First-principles data

HSE06 on r²SCAN geometries run on amorphous oxide with a metal composition of In:Ga:Zn = 2:1:2, O atom (bonded to 3 In and 1 Ga at 1.82 to 2.31 Å), defect-free, quenched sample 3 (remark: such values missed their lab check; a learned potential made the glass) finished: ¹⁷O NMR quadrupolar coupling parameter C_Q = -2.41 MHz
ωB97X-D3(BJ) run on gaseous MoH(OH)F4 finished: electric dipole moment = 0.93 D
r²SCAN+rVV10 run on pristine W(110), reaction Hf(OtBu)4 → C16H35HfO4* + H* (by C-H scission; Hf(OtBu)4 = tetrakis(tert-butoxo)hafnium) at a full inhibitor layer of trimethoxy(propyl)silane (bound by Si(nPr)(OMe)3 → SiC5H13O2* + CH2O* + ½ H2; 2.0 per nm²), 1.48 nm² cell (remark: an unconfirmed saddle; the inhibitors move aside, over an unknown barrier) finished: reacting C-H distance at the transition state = 1.59 Å, reacting H-W distance at the transition state = 1.82 Å, reacting C-W distance at the transition state = 2.37 Å
r²SCAN + one-dimensional multiphonon theory with HSE06 coupling run on AlN, nitrogen monovacancy (V(N)), net spin 1 μB at charge +2 and 0 μB at charge +1 (remark: such values missed their lab check badly, and real capture can be far faster) finished: direct multiphonon hole capture cross-section at 300 K, charge state +1 = 1.5e-20 cm²
LAK on r²SCAN geometries run on amorphous In-Ga-Zn oxide (In:Ga:Zn = 2:3:1), O vacancy (charge +1; the missing O was bonded to 2 Ga and 1 Zn; nearest metals Ga at 1.8 Å, Zn at 2.1 Å, Ga at 2.2 Å, Zn at 2.8 Å and Ga at 3.2 Å) (remark: not checked against measurements; a learned potential made the glass; it may ionize in a larger cell; this form is never the stable one in HSE06) finished: overall ESR hyperfine broadening from In, Ga and H nuclei (standard deviation σ) = 114.9 mT, second-moment width √M_2 of the full In, Ga and H ESR hyperfine envelope omitting the nucleus with the largest share of M_2 = 19.2 mT, spin PR (fraction of the ~170-atom supercell) = 0.033
ωB97X-D3(BJ) run on gaseous HfF2⁺, doublet, cation of: hafnium difluoride finished: Hirshfeld atomic charge of Hf = 1.34 e, net charge on each F atom from Hirshfeld population analysis = -0.17 e, Hirshfeld spin density on Hf = 0.98, Hirshfeld ρ_s per F atom = 0.01
hybrid DFT (HSE06) run on HfO2 with an interfacial layer of SiO2 on Si0.75Ge0.25(001) strained to match silicon, O atom (bonded to 3 Hf at 2.08 to 2.16 Å; 4.3 Å into the amorphous HfO2 from the SiO2/HfO2 interface nearest the channel's upper face) in a stack (remark: one small model of the interface; the alloy is an ordered stand-in) finished: ground-state intrinsic atomic orbital (IAO) charge on the oxygen atom = -0.79 e
HSE06 ΔSCF on r²SCAN geometries run on amorphous InGaZnO4 of low density (5.53 g/cm³), O atom (neighbours Ga at 1.84 Å (which has 3 O), Zn at 1.95 Å (4 O), In at 2.16 Å (6 O); 3.06 Å from the defect) at an O vacancy (charge 0; the missing O was bonded to 1 In, 2 Ga and 1 Zn; nearest metals Ga at 1.7 Å, Zn at 1.8 Å, In at 2.4 Å, Ga at 2.5 Å and Ga at 3.4 Å) (remark: not checked against measurements; a learned potential made the glass) finished: O 1s chemical shift in binding energy, referenced to the average of all O sites in the defect-free film = -1.11 eV
RPBE + defect scattering theory run on TiSi2 (Cmcm), Co on Si's site, the 4c Si site whose nearest neighbor is Si at 2.51 Å (remark: not checked against measurements) finished: average residual resistivity per at.% over crystal directions, dilute limit = 85.2 μΩ cm per at.%
r²SCAN+rVV10 run on polar o-HfO2 with 6.25% of the cations replaced by La and 1.56% of the O sites left vacant as compensation, (001) film at -1% biaxial strain, one quasi-random Hf30La2O63 cell finished: density ρ = 10.339 g/cm³, effective polar phonon frequency ω_eff = 306 cm⁻¹
DFT (r2SCAN) run on Ir on Ru's site in amorphous Ru50Ti50, mean over sites (remark: a learned potential made the glass) finished: net Bader charge of Ir = -1.59 e, volume enclosed by the zero-flux surfaces around Ir = 21.8 Å3, Ir magmom = 0.0 Bohr magnetons, nearest-neighbour distance from Ir = 2.51 Å
B2GP-PLYP-D3(BJ)//ωB97X-D3(BJ) run on the gas-phase dissociative electron attachment e⁻ + GeCl3(O2CH) → GeCl3⁻ + O2CH (remark: not checked against measurements) finished: thermodynamic energy threshold E_thr at 0 K = 0.19 eV
r²SCAN with a full core hole run on amorphous oxide with a metal composition of In:Ga:Zn = 2:1:1, O atom (of a hydroxyl; neighbours Ga at 1.89 Å (which has 4 O), Zn at 2.04 Å (5 O); H at 1.005 Å; 1.0 Å from the defect) at interstitial H (charge +1; as a hydroxyl; nearest metals Zn at 2.3 Å, Ga at 2.4 Å, Zn at 2.9 Å, Zn at 3.0 Å and In at 3.0 Å), 1 eV broadening, energy scale calibrated to ZnO's measured peak (remark: such values missed their lab check; a learned potential made the glass; the structure isn't a minimum in HSE06) finished: O K-edge XANES onset energy at σ = 0.25 Mb = 533.54 eV, center of gravity of the O K-edge absorption from 528 to 548 eV = 539.66 eV, energy position of peak 1 of 4 in the O K-edge X-ray absorption near-edge structure = 535.6 eV, O K-edge NEXAFS peak energy (2nd peak out of 4) = 538.4 eV, O K-edge photoabsorption peak location (no. 3 of 4) = 540.0 eV, 4th peak energy in O K-XANES (of 4 peaks) = 546.5 eV
r²SCAN+rVV10 run on anatase polymorph of TiO2 with 1 Sc and 1 Ta incorporated substitutionally at Ti sites for every 8 formula units, lowest arrangement found, stress-free, space group P-42m, the ideal anatase cell's axes a ≤ b (remark: not checked against measurements) finished: lattice parameter a = 3.811 Å, unit-cell edge length b = 3.811 Å, length of lattice vector c = 9.705 Å, formula-unit volume = 35.24 Å3
r²SCAN+rVV10 run on hydroxylated monoclinic ZrO2(-111), with 4.5 bridging OH per nm², reaction O-H* + MoO2Br2 → O-MoO2Br* + HBr, 1.33 nm² cell finished: interatomic distance across the newly formed Mo–O bond in the relaxed product = 1.78 Å
hybrid DFT (HSE06) run on tetragonal P42/nmc ZrO2 with Bi substituting 6.25% of the cation sites and charge-compensating vacancies on 1.56% of the O sites, stress-free, one quasi-random Zr30Bi2O63 cell (remark: not checked against measurements; the tetragonal cell is distorted, and is tetragonal only on average) finished: short lattice constant of the pseudocubic cell = 5.106 Å, intermediate pseudocubic lattice constant = 5.109 Å, longest pseudocubic lattice constant = 5.238 Å